First-principles data

formula  symmetry  method  result
FeAsO₄  #152  GGA-PBE  net magnetic moment μ 0.0 Bohr magnetons per atom
Yb₃TlH  #221  r²SCAN  volume 23 Å3/atom